Calculated properties

When MoSc₂ (No. 129) (compare: elements) is calculated with LDA, the computed Kohn–Sham gap in the local-density approximation (LDA) is 0.00 eV.

We ran LDA on MoZrN (No. 129) (compare: mixture) and found that its computed Kohn–Sham gap in the local-density approximation (LDA) is 0.00 eV.

As measured, Sr4Ta2O9 (cubic) has a band gap of 4.81 eV (powder). When Sr4Ta2O9 (P-3c1) (compare: structure) is calculated with LDA, the computed Kohn–Sham gap in the local-density approximation (LDA) is 4.19 eV.

When Li2AuSb (F-43m) (compare: elements) is calculated with LDA, the computed Kohn–Sham gap in the local-density approximation (LDA) is 0.00 eV.

We ran LDA on AgCu₇ (No. 225) (compare: elements) and found that its computed Kohn–Sham gap in the local-density approximation (LDA) is 0.00 eV.

When Heusler CuAuZn2 (Fm-3m) (compare: structure) is calculated with LDA, the computed Kohn–Sham gap in the local-density approximation (LDA) is 0.00 eV.

When Zn₃Pd₅Sr₄ (No. 187) (compare: mixture) is calculated with LDA, the computed Kohn–Sham gap in the local-density approximation (LDA) is 0.00 eV.

We ran LDA on BiZrY (No. 139) (compare: mixture) and found that its computed Kohn–Sham gap in the local-density approximation (LDA) is 0.00 eV.

When MgCu₂SiSe₄ (No. 31) (compare: mixture) is calculated with LDA, the computed Kohn–Sham gap in the local-density approximation (LDA) is 0.92 eV.

Measurements on UIr3 (Pm-3m) find a band gap of 0 eV (AuCu3 type, a metal, no gap). When UIr3 (Pm-3m) (compare: elements) is calculated with LDA, the computed Kohn–Sham gap in the local-density approximation (LDA) is 0.00 eV.